Computed values

At the r2SCAN+U level, CdVO3 (space group Pnma) shows an average on-site force constant of Cd of 131 N/m, an average on-site force constant of V of 552 N/m and an average on-site force constant of O of 214 N/m.
At the DFT-r2SCAN level, chalcopyrite-type zinc germanium phosphide shows a thermal expansion contribution to the band gap temperature coefficient at 300 K of 0.02 meV/K, a thermal-expansion term of the zero-point band-gap renormalisation of 7 meV and a ΔE_g(300 K) from thermal expansion (incl. zero-point) of 10 meV.